First-principles data

a-InGaZnO₄, O atom (neighbours In at 2.13 Å (which has 5 O), Ga at 2.17 Å (5 O), In at 2.21 Å (5 O), In at 2.25 Å (6 O); 2.35 Å from the defect) at an O vacancy (charge +2; the missing O was bonded to 3 In and 1 Zn; nearest metals In at 2.2 Å, In at 2.4 Å, Zn at 2.5 Å, In at 2.5 Å and Zn at 3.1 Å), broadening = 1 eV, energy calibrated to expt. ZnO peak by r²SCAN with a full core hole (remark: not checked against measurements; a learned potential made the glass) → O K-edge absorption cross section at the 1st of 2 peaks 1.05 Mb, cross section at the 2nd of 2 maxima in the O K-edge NEXAFS 0.77 Mb
gas-phase dissociation HfF(NMe2) → HfF + NMe2 by B2GP-PLYP-D3(BJ)//ωB97X-D3(BJ) (remark: not checked against measurements) → bond strength (BDE, 0 K) 4.03 eV
the aqueous conversion of [Ni(C3H5NO2S)(H2O)3] (octahedral, triplet, ligand bound by 1 amine N, 1 carboxyl O and 1 thiol S) to [Ni(C3H5NO2S)(H2O)2] (square pyramidal, triplet, ligand bound by 1 amine N, 1 carboxyl O and 1 thiol S), balanced by liquid water; ligand, in any protonation state: L-cysteinate by LC-ωPBE-D3(BJ)/SMD//B3LYP-D4 with no outer waters (remark: not checked against measurements) → standard-state Gibbs free energy change (25 °C) 11.8 kJ mol⁻¹
Ti₃SiC₂ (titanium silicocarbide) (space group #194), cobalt diffusing by the vacancy mechanism, Si-site substitutional–vacancy pair, vacancy also on the Si site by HSE06 on r²SCAN geometries (remark: a hybrid on so coarse a k-mesh is unreliable in a metal) → transition-state cobalt magnetic moment 1.64 μB
AlN (aluminum nitride) (space group #186), shear displacement of 1/3[1̄21̄0] across the (101̄0) slip plane, slip between atomic layers 1.78 Å apart, 2% in-plane biaxial tension by PBEsol on r²SCAN geometries (remark: not checked against measurements) → unstable SFE with out-of-plane relaxation only 2700 mJ/m²
TaC (tantalum monocarbide) (space group #225), platinum interstitial migration by r²SCAN → net Bader charge of the Pt atom in the transition state -0.51 e, transition-state platinum magnetic moment 0.0 μB, saddle-point relaxation volume 28.0 Å^3, shortest Pt–C separation in the transition-state geometry 1.96 angstrom, shortest Pt–Ta separation in the transition-state geometry 2.27 angstrom
the aqueous conversion of [Ru(C5H8NO2)(H2O)4]²⁺ (octahedral, doublet, ligand bound by 1 amine N and 1 carboxyl O) to [Ru(C5H9NO2)(OH)(H2O)4]²⁺ (octahedral, doublet, ligand bound by 1 carboxyl O, protonated at amine N), balanced by liquid water; ligand, in any protonation state: L-prolinate by LC-ωPBE-D3(BJ)/SMD//B3LYP-D4 with no outer waters (remark: not checked against measurements) → standard-state Gibbs free energy change (25 °C) 22.6 kJ mol⁻¹
porous low-k organosilicate glass (SiCOH) with two methyl groups per three Si atoms (simulated as Si₂₇C₁₈O₄₅H₅₄), one HF molecule, at one supercell's bottleneck, with a closest F–H contact of 2.40 Å and its centre 2.25 Å from the nearest atom of the empty host by rev-vdW-DF2 on r²SCAN+rVV10 geometries (remark: not checked against measurements; the glass is a bond-switching model; the top is approximate, as no saddle converged) → permeation activation energy E_P (maximum along the most favorable pathway through the glass, measured from the free gas) -0.23 eV, diffusion activation energy E_D (maximum along the most favourable pathway through the glass, measured from the most stable site) 0.25 eV
amorphous mixed oxide of indium, gallium and zinc in the atomic proportions 1:1:2, Ga atom (bonded to 4 O; 3.53 Å from the defect) at an O vacancy holding two H (charge 0; as two H on metals; the missing O was bonded to 1 In, 1 Ga and 2 Zn; nearest metals In at 1.9 Å, Zn at 2.4 Å, Zn at 2.4 Å, Ga at 2.7 Å and Zn at 3.4 Å) by r²SCAN (remark: such values missed their lab check; a learned potential made the glass; includes a lasting rearrangement of the glass) → ⁷¹Ga quadrupolar coupling constant C_Q 26.1 MHz, electric field gradient asymmetry parameter 0.28
TiN(111), with a full layer of O in the places of the next N, after adsorbing 3.2 F per nm², 0.93 nm² cell by r²SCAN+rVV10 (remark: a rebuilt layer, which a real surface needn't reach) → number of cleaved back bonds in the supercell 9
sapphire (aluminium oxide), ruthenium interstitial (Ruᵢ), net spin moment: 1 μB for charge +1, 2 μB for charge 0 by HISS (remark: the spin is unsure; such values missed their lab check) → full width at half maximum of the emission band at 0 K for hole capture at charge 0 0.78 eV
gaseous Ir(hfac)(cod), cod: 1,5-cyclooctadiene, hfac: hexafluoroacetylacetonato by ωB97M-V//PBE0-D3(BJ) → ground-spin-state multiplicity 1